MACE-MPA-0 (machine-learned potential) gives a neutral Te vacancy (next to 3 Cd and 1 Zn) in CdZnTe2 (P3m1) (36-atom cell, from the pure elements) a formation energy of 2.16 eV.